reaction Ir(Me-amd)* → Ir(CH3NC(CH3)NCH2)* + H* on Al/Ir-terminated IrAl(110), Me-amd: N,N'-dimethylacetamidinate by harmonic transition-state theory on RPBE//rev-vdW-DF2 -> log10 k_fwd (s⁻¹) at 200 °C 5.1, log10 k_fwd (s⁻¹) at 300 °C 6.3, log10 k_fwd (s⁻¹) at 400 °C 7.1, log10 k_b (s⁻¹ per site, unit coverages) at 300 °C 9.7
β-Si3N4(0001) with a mixed termination of 6.0 NH2 nm⁻² and 6.0 NH nm⁻², etch step (*N)2(*NH)Si(OH) + HF(g) → (*N)2SiF(OH)···*NH2 (HF adding across the Si-N back bond (to *NH)), computational cell spanning 1.50 nm² in the surface plane by r2SCAN+rVV10 (remark: not checked against measurements) -> energy of adsorption before reaction (negative = favourable) -0.73 eV, product energy relative to the separated reactants 0.33 eV
product adduct in the gas-phase ligand-exchange reaction of PtCl2(CO)2 with Al(CH3)3 to give Pt(CH3)Cl(CO)2 and Al(CH3)2Cl, spin singlet by ωB97M-V//ωB97X-D3(BJ) (remark: not checked against measurements) -> enthalpy relative to the separated reactants at 298 K -187.4 kJ mol⁻¹
a free-standing (110) film of 4 cation layers cut from rutile (P42/mnm) SnO2, at +2% biaxial strain, bare by one-shot HSE06 on r2SCAN+rVV10 orbitals and geometries (remark: this method missed its lab check; the k-mesh can miss a band edge) -> depth of the bulk valence band maximum below the average of the two surface vacuum levels 8.93 eV